Calculated properties

compound & symmetry & case & functional & remark & result \\
\hline
Si_Hf near the interface of amorphous SiO$_{2}$ capped with orthorhombic Hf$_{0.5}$Zr$_{0.5}$O$_{2}$(100) & - & 0.1 Å deep in the a-SiO$_{2}$ layer measured from interface 1, bonded to 6 O & HSE06 & one site in one model; includes a wider rearrangement of the stack; not converged with the cell's size; this method missed its lab check & trap energy above the o-Hf$_{0.5}$Zr$_{0.5}$O$_{2}$ valence band maximum, 0/-2 transition 5.05 eV; depth of the (0/-2) trap level below the conduction band edge of orthorhombic Hf$_{0.5}$Zr$_{0.5}$O$_{2}$ 0.52 eV; ε(0/-2) − E$_{VBM}$, a-SiO$_{2}$ 5.61 eV; E$_{C}$ − E$_{t}$ (0/-2, a-SiO$_{2}$) 1.86 eV \\
antipolar Pbca HfO$_{2}$ (001) slab in vacuum (6 cation layers) & - & indexed with a = 10.0 Å, b = 5.2 Å, c = 5.0 Å, clean slab biaxially strained by -3% & r2SCAN+rVV10 & not checked against measurements; it may have no barrier to the lower form; only metastable & tensile surface stress along the 5.06 Å in-plane lattice vector (compression negative) 3.86 N/m; surface stress ⊥ 5.06 Å cell edge (+ tensile, − compressive) 3.77 N/m; magnitude of the surface shear stress along the 5.06 Å cell edge 0.01 N/m \\
indium(III) phosphide & - & nearest-neighbor P$_{\mathrm{In}}$–P$_{\mathrm{In}}$ pair, charge +1, spin 1/2, about C1 symmetry, nucleus: P with 3 P at 2.24 to 2.27 Å, part of the defect, 5.02 Å from the atom with the most spin & r2SCAN on HSE06 geometries & this charge is never the stable one & integrated spin magnetization in the atom's Voronoi volume 0.004 electrons \\
F in-diffusion at the Mo/Si-terminated tetragonal MoSi$_{2}$(110) surface & - & 1.9 F atoms/nm², from the most stable surface site to the most stable site 2.15–4.3 Å below the surface & RPBE + harmonic transition-state theory on rescaled rev-vdW-DF2 geometries and vibrations & not checked against measurements; rough, as the saddle is mainly a motion of other atoms; the saddle leads to a state with a displaced host atom & log₁₀[k(200 °C)/s⁻¹] -50.1; log₁₀[k(300 °C)/s⁻¹] -39.3; log₁₀[k(400 °C)/s⁻¹] -31.8 \\
P42/nmc-phase Hf$_{0.5}$Zr$_{0.5}$O$_{2}$ whose cation sites are 6.25% Pr and whose O sites are 1.56% vacant, the vacancies compensating the dopant & - & fully relaxed, single Hf$_{15}$Zr$_{15}$Pr$_{2}$O$_{63}$ SQS & r2SCAN+rVV10 & not checked against measurements; the tetragonal cell is distorted, and is tetragonal only on average; 4f levels left out & theoretical energy band gap (counting any defect levels) 4.5 eV \\
amorphous InGaZnO_x (In/Ga/Zn molar ratio 10/1/1) & - & Zn atom (bonded to 4 O; 2.08 Å from the defect) at an O vacancy (charge 0; the missing O was bonded to 2 Ga and 1 Zn; nearest metals Ga at 1.5 Å, Ga at 1.7 Å, Zn at 2.1 Å, Ga at 3.2 Å and In at 3.5 Å) & r2SCAN & not checked against measurements; a learned potential made the glass; it may ionize in a larger cell; with the core hole its sign may differ & Zn 1s binding energy shift in the initial-state approximation, relative to the Zn mean in the pristine film 0.27 eV; Zn 1s BE shift (initial state only, same atom, defective minus pristine) 0.21 eV \\
α-quartz silicon dioxide & - & nearest-neighbor Hf$_{\mathrm{Si}}$–Na$_{\mathrm{i}}$ pair, charge 0, spin 1/2, about C1 symmetry, nucleus: O with 1 Si at 1.60 Å and 1 Hf at 1.95 Å, 1.95 Å from the atom with the most spin & HSE06 & this charge is never the stable one & p-orbital spin population in the atom's PAW sphere 0.004 electrons \\
adsorbate-free Ge(100) with buckled Ge-Ge dimers in a p(2×2) arrangement & - & N atom (bonded to 2 C and Sn, and to Ge of the surface; one of 2 alike) of intact adsorbed Sn(NMe2)4, adsorbate coverage of 0.78 per nm² & HSE06 ΔSCF on r2SCAN+rVV10 geometries & not checked against measurements; at best metastable, as a reacted form is lower; less sure, as electrons probably drifted into a level that the hole pulls down & N 1s core-level shift relative to N bonded to 2 C and Sn in gas-phase Sn(NMe2)4 0.65 eV \\
silicon & - & nearest-neighbor S$_{\mathrm{Si}}$–S$_{\mathrm{Si}}$ pair, charge +1, spin 1/2, about D3d symmetry, nucleus: Si with 4 Si at 2.35 to 2.37 Å, 3.8 Å from the atom with the most spin, mean of 12 alike & HSE06 & probably depends on the cell's size; sensitive to the k-mesh; the isotropic part lacks core polarization & ²⁹Si A-tensor principal component of least magnitude -11.6 MHz; median-magnitude eigenvalue of A(²⁹Si) -12.3 MHz; ²⁹Si A-tensor eigenvalue of greatest magnitude -13.5 MHz \\
WSe$_{2}$ (2H polytype, P63/mmc) containing 6.7×10²⁰ Br atoms per cm³ on 2.08% of its Se lattice sites & - & layered bulk, neutral dopants in a periodic supercell, undoped r2SCAN+rVV10 lattice parameters, without SOC & HSE06 on r2SCAN+rVV10 geometries & not checked against measurements; its carriers are neither clearly free nor bound & dopant-induced VB edge shift (host-core reference) -0.031 eV; valence-band-edge spectral weight after doping 99 %; Br share of the VB edge 0.2 %; E$_{C}$(doped) − E$_{C}$(undoped) with the host cores aligned -0.083 eV; spectral weight retained by the conduction band edge 95 %; bromine character of the conduction band edge 1.6 % \\
reaction SiH$_{4}$* → SiH$_{3}$* + H* on Ru/Si-terminated CsCl-type RuSi(110) with 6.2 CO per nm² preadsorbed & - & supercell area of 0.97 nm² & harmonic transition-state theory on optB88-vdW//rev-vdW-DF2 & the same calculation in rev-vdW-DF2 missed its lab check on clean surfaces' barriers; it may split as it lands & log10 of the forward rate constant in s⁻¹ at 200 °C 6.6; log10 of the forward rate constant in s⁻¹ at 300 °C 7.8; log10 of the forward rate constant in s⁻¹ at 400 °C 8.6 \\
trigonal diniobium nitride & P-31m & Ti solute, chemical-potential range limited by precipitation of the pure elements or by vacancies forming spontaneously, without other compounds as competing phases & PBEsol on r2SCAN geometries & not checked against measurements & equilibrium E$_{a}$ for interstitial diffusion from the ground-state site, Nb-rich 7.32 eV; equilibrium E$_{a}$ for interstitial diffusion from the ground-state site, N-rich 8.93 eV \\
amorphous Ga-Zn-O with Ga:Zn = 2:1 & - & Zn atom (neighbours O at 2.03, 2.03, 2.05, 2.06 and 2.11 Å; nearest metal Ga at 2.77 Å; 2.63 Å from the defect) at interstitial H (charge +1; as a hydroxyl; nearest metals Ga at 2.4 Å, Zn at 2.5 Å, Zn at 2.6 Å, Ga at 2.7 Å and Ga at 3.0 Å) & HSE06 ΔSCF on r2SCAN geometries & not checked against measurements; a learned potential made the glass; includes a lasting rearrangement of the glass; without the cell's charged background, about 0.2 eV higher per unit of positive charge & E$_{B}$(Zn 2p) − ⟨E$_{B}$(Zn 2p, defect-free film)⟩ -0.30 eV \\
TaN & P-62m & He trapped at a vacancy of Ta, the lowest of the inequivalent Ta sites, He next to 6 N and 2 Ta & r2SCAN+rVV10 on rescaled r2SCAN geometries & not checked against measurements & binding energy E$_{b}$ between the vacancy and the He interstitial (zero-point vibrations omitted, positive if binding is favourable) 4.08 eV; zero-point-corrected vacancy binding energy E$_{bind}$ of interstitial He (ZPE from r2SCAN, positive when binding is favorable) 4.07 eV \\
amorphous InGaZnO_x (In/Ga/Zn molar ratio 1/1/2) & - & In atom (bonded to 4 O; to 5 O without the defect; 2.28 Å from the defect) at an O vacancy (charge +2; the missing O was bonded to 2 In and 1 Ga; nearest metals In at 2.3 Å, In at 2.3 Å, Ga at 3.2 Å, Ga at 3.3 Å and Ga at 3.3 Å) & HSE06 on r2SCAN geometries & such values missed their lab check, which had only other elements; a learned potential made the glass; includes a lasting rearrangement of the glass & C_Q(¹¹⁵In) -255 MHz \\
(Nd, Al) co-substituted perovskite SrTiO$_{3}$ (6 Nd on Sr sites and 6 Al on Ti sites per 8 formula units) & - & one quasi-random cell, stress-free, space group Amm2 & r2SCAN+rVV10 & not checked against measurements & average distance from Sr to its bonded neighbors 2.666 angstrom; smallest nearest-neighbor distance around Sr 2.455 angstrom; effective number of nearest neighbors around Sr 10.5; greatest distance of any Sr atom from its ideal site 0.11 angstrom; average distance from Nd to its bonded neighbors 2.580 angstrom; smallest nearest-neighbor distance around Nd 2.389 angstrom \\
clean Cu$_{2}$O(111) & - & surface Cu atom (bonded to O, and to Cl of the adsorbate; 0.6 Å below the adsorbate-free surface's top heavy atom) beside reacted SiH2Cl2 (split into ClH2Si (on Cu and O) and Cl (on Cu)), adsorbate coverage of 0.81 per nm² & r2SCAN ΔSCF on r2SCAN+rVV10 geometries & its lab check passed, but had no case like this; another termination may be more stable; the surface is metastable, as it has a lower form; includes a rearrangement of the slab; its calibration, in a metal, may not carry over; other products may be lower; less sure for a transition metal in a compound & Cu 2p3/2 binding energy (referenced to the vacuum level of the adsorbate-free surface, calibrated to one measured line) 937.74 eV \\
a layer of atomic F on the Ni-terminated δ-Ni2Si(100) surface & - & axes b < a < c, 5.7 F atoms/nm² & BEEF-vdW on rescaled rev-vdW-DF2 geometries & the same calculation in rev-vdW-DF2 missed its lab check on pure metals; the clean slab may be magnetic & layer adsorption energy per F atom, referenced to HF(g) minus ½ H$_{2}$(g), exothermic negative -0.76 eV \\
reaction IrF* → Ir* + F* on Al/Ir-terminated IrAl(110) precovered with 15.6 Al per nm² & - & supercell area of 1.02 nm² & harmonic transition-state theory on RPBE//rev-vdW-DF2 & no saddle, as the path falls straight to the products & log10 of the forward rate constant in s⁻¹ at 200 °C 7.7; log10 of the forward rate constant in s⁻¹ at 300 °C 8.5; log10 of the forward rate constant in s⁻¹ at 400 °C 9.1 \\
cubic rhodium metal & Fm-3m & decohesion at a (111) layer of tellurium atoms substituting for rhodium, 4.0 Te atoms/nm² (1 per 4 primitive surface cells), charge-neutral supercell, cleaved between atomic layers 2.19 Å apart & RPBE on rescaled r2SCAN geometries & the same calculation in r2SCAN missed its lab check & change in relaxed ideal work of fracture per Te atom (energy at the new surface minus that in the bulk, negative if embrittling) -1.76 eV; relative shift of the relaxed separation work from the pure-crystal value -29.9 % \\
indium(III) antimonide & - & point defect Ba$_{\mathrm{In}}$ & DD-RSH-CAM & this method missed its lab check & maximum stable charge state 1 e; lowest stable charge state 0.00 e \\
amorphous In-Ga-O with In:Ga = 3:1 & - & O atom (of those within 4 Å) whose 1s level changes most at an O vacancy (charge 0) & HSE06 ΔSCF on r2SCAN geometries & not checked against measurements; a learned potential made the glass; some sites may ionize in a larger cell; some sites aren't minima in HSE06; some sites include a lasting rearrangement of the glass & average O 1s BE shift for the 3 sites with 3 In and 1 Ga nearest neighbors (vs. the O mean in the defect-free film) 0.45 eV; mean O 1s core-level binding-energy shift over the 5 sites bonded to 4 In (relative to the O mean in the defect-free film) 0.04 eV; average O 1s BE shift for the 3 sites with 1 In and 2 Ga nearest neighbors (vs. the O mean in the defect-free film) 0.14 eV \\
amorphous In-Ga-O with In:Ga = 1:1 & - & In atom (neighbours O at 2.06, 2.08, 2.15, 2.24, 2.40 and 2.56 Å; nearest metal Ga at 3.06 Å; 5.25 Å from the defect) at an O vacancy holding one H (charge 0; as H on metal; the missing O was bonded to 3 In and 1 Ga; nearest metals Ga at 2.1 Å, In at 2.5 Å, In at 2.7 Å, In at 3.2 Å and In at 3.2 Å) & HSE06 on r2SCAN geometries & a learned potential made the glass; this form is never the stable one in HSE06 & atomic s spin population ρ$_{s}$ in the PAW sphere 0.002 electrons; p-orbital spin population in the atom's PAW sphere 0.002 electrons; d spin density integrated over the atom's PAW sphere 0.001 electrons \\
bare anatase TiO$_{2}$(101) & - & reaction Ti* + CH3COOH(g) → Ti(CH3COO)* + H* (on O) at a top Ti atom (originally bonded to 5 O), 1.55 nm² supercell & ωB97M-V//r2SCAN+rVV10 & not checked against measurements & ΔE of ligand uptake -1.42 eV \\